Computed values

| compound | case | theory | Eg (G₀W₀ on r²SCAN+U) [eV] | minimum direct quasiparticle gap within a single spin channel (G_0W_0, r²SCAN+U starting point) [eV] | energy separation between spin-up and spin-down conduction band minima from single-shot GW on r2SCAN+U [eV] | VBM spin splitting from G0W0 with an r2SCAN+U starting point [eV] |
|---|---|---|---|---|---|---|
| murdochite-type Ni6MnO8 | start: r²SCAN+U | G0W0@r2SCAN+U | 3.43 | 3.60 | 0.63 | 0.06 |